PBEsol on HSE06 geometries gives the Mn_Ga–Al_Ga center in gallium mononitride (charge +1, spin 3/2, about C1 symmetry, nucleus: Ga with 4 N at 1.93 to 2.00 Å, 3.22 Å from the atom with the most spin) a quadrupole coupling eQVzz/h of ⁶⁹Ga of 14.4 MHz and a net spin on the atom (in its Voronoi cell) of 0.015 electrons.

r²SCAN on HSE06 geometries predicts that Li on Ga's site next to N on O's site in beta-Ga2O3 (space group C2/m) (charge +1, spin 1, on the Ga site with 4 O at a mean 1.84 Å and the O site with 3 Ga at a mean 1.91 Å, about C1 symmetry, nucleus: Ga with 4 O at 1.83 to 1.85 Å, 3.99 Å from the atom with the most spin) has a quadrupole coupling eQVzz/h of ⁶⁹Ga of 16.4 MHz and a net spin on the atom (in its Voronoi cell) of 0.002 electrons.